CuAgGe$_{2}$N$_{2}$O$_{2}$ (Pm) by LDA+U => calculated band-gap energy 1.02 eV
CdHg4S4Se (R3m) by r2SCAN => calculated band-gap energy 0.00 eV
RbLiCdS$_{2}$ (I$\bar{4}$m2) by LDA => calculated band-gap energy 1.76 eV
RhNi$_{2}$Ag$_{3}$ (P4/mmm) by HSE06 => calculated band-gap energy 0.00 eV
Fe$_{6}$GaGe (P4/mmm) by HISS => calculated band-gap energy 0.00 eV
Mg$_{2}$C (Fm$\bar{3}$m) by LDA (remark: doubtful: the pseudopotential, basis or grid may have caused an error) => calculated band-gap energy 1.94 eV
HfV2WN4 (Pmm2) by PBEsol => calculated band-gap energy 0.00 eV
Cu3Au-type Pt$_{3}$In by optB86b-vdW => calculated band-gap energy 0.00 eV; vs experimental value: band gap = 0 eV (Cu3Au type, a metal, no gap)
Ca4La2AlInO2 (I4/mmm) by AM05 => calculated band-gap energy 0.00 eV
Cs2Rb2HFBr2 (#10) by LDA => calculated band-gap energy 2.98 eV
KCl$_{3}$ (R$\bar{3}$m) by r2SCAN => calculated band-gap energy 2.79 eV
Sc$_{3}$InN$_{4}$ (Cmmm), +1.5% equibiaxial strain in (001) by DSH => calculated band-gap energy 2.01 eV
hexagonal close-packed Al, uniaxial strain ε = -1.6% along [0001] by MS2 => calculated band-gap energy 0.00 eV; vs experimental value: unstrained Al (phase not stated): band gap = 0 eV (a metal, no gap)
YTeH (C2/m) by PBE0-1/3+SOC => calculated band-gap energy 1.75 eV
In$_{2}$Al$_{3}$As$_{5}$ (I$\bar{4}$m2), under 1 GPa pressure by HSE06 => calculated band-gap energy 1.78 eV
MgCdHg2Te4 (Cm) by M06-HF => calculated band-gap energy 5.44 eV
YAuS$_{2}$ (P2/m) by evGW0@r2SCAN => calculated band-gap energy 1.96 eV
La$_{3}$O$_{4}$Br (P4/mmm) by HSE06 => calculated band-gap energy 3.93 eV
Al2PAs (Pmc21), +1.5% uniaxial strain along [100], other dimensions held by HSE06 => calculated band-gap energy 2.37 eV
Fe$_{2}$Si (P$\bar{3}$m1), shear strain of +0.75% between the [0001] and [11$\bar{2}$0] directions by PBEsol => calculated band-gap energy 0.00 eV
Ti2PtCuIn2 (P-6m2) by LDA => calculated band-gap energy 0.00 eV
BeHgZnTe$_{3}$ (Imm2) by GAM => calculated band-gap energy 0.55 eV
Cs2LiSbCl6 (Fm-3m) by PBEsol => calculated band-gap energy 2.85 eV
AgTlGeSe$_{4}$ (I$\bar{4}$) by mBJ => calculated band-gap energy 0.90 eV
Pd$_{5}$Ge (R32) by PBEsol+DMFT => calculated band-gap energy 0.00 eV
Mg2GeSiSb4 (I-4) by HSE06 => calculated band-gap energy 1.09 eV
Ti$_{2}$W$_{2}$Ru (I4/mmm) by HSE06 => calculated band-gap energy 0.00 eV
SrH$_{2}$Se$_{2}$ (C2/m) by HSE06+D3(BJ) => calculated band-gap energy 3.79 eV
MnPt$_{5}$ (Cmmm), +1% equibiaxial strain in (010) by HISS => calculated band-gap energy 0.00 eV
LaAgMo2O8 (I-4), at 20 GPa by RS-DDH+SOC => calculated band-gap energy 3.30 eV
CoNiSi$_{2}$ (P4mm), same cell size and shape as PtNiSi$_{2}$ by r2SCAN => calculated band-gap energy 0.00 eV
HCdOF (Pnma) by DD-RSH-CAM => calculated band-gap energy 6.37 eV